First-principles data

Crystal	Symmetry	Functional	Remark	Calculated E_g [eV]
TiBiH	P4/nmm, No. 129	HSE06	-	0.00
Ag2ZnMnO4	P2/m, No. 10	GW (G0W0 from r²SCAN)	-	1.60
Rb6CeCl8	Fm-3m, No. 225	HSE06	-	0.17
C13H16O4S	P2_1, No. 4	HSE06	-	4.79
Ag2Mo3OSe6	P-62m, No. 189	HSE06	-	0.00
Tl2Sm2NpS6	C2/m, No. 12	r²SCAN+rVV10	4f levels left out	1.33
Sr3Hg2	P4/mbm	r2SCAN	-	0.00
La2Mn12GaGe11	Cm, No. 8	r2SCAN	-	0.00
SrAl2SiO3N2	P2_12_12_1, No. 19	HSE06	-	5.29
RbSrNpBr6	P-31c, No. 163	HSE06	-	3.79
RbCaInCl4	I4mm	HSE06	-	4.46
Mn5ZnGa2	I4/mmm, No. 139	r2SCAN	-	0.00
Cs3Sc2NpSe6	C2/m, No. 12	HSE06	-	1.71
Y4MgIr	F-43m	r2SCAN	-	0.00
IrCu2Ga8	C2/m	r2SCAN	-	0.00
SrCu7O12	Im-3, No. 204	HSE06	-	0.00
stannite-type Ag2FeSnS4	-	HSE06	-	1.71
Rb2VI5	Cm, No. 8	HSE06	-	1.90
LaAg2Cl5	C2/c, No. 15	r²SCAN+rVV10	-	3.19
Cs4OAt2	I4/mmm, No. 139	HSE06	-	1.74
Rb6O2BrCl	Cmmm	r²SCAN+rVV10	-	0.96
Pt2Sn	Pnma, No. 62	HSE06	-	0.00
Ca2LaAgF8	I4/mmm, No. 139	HSE06	-	5.55
CrSb2Se4	C2/m, No. 12	r²SCAN+rVV10	-	0.00